First-principles data

tetragonal SrFeCmO4 (I4mm); HSE06; calculated band gap 3.6 eV
monoclinic Y4Ni2Ag (Cc); r2SCAN; calculated band gap 0.0 eV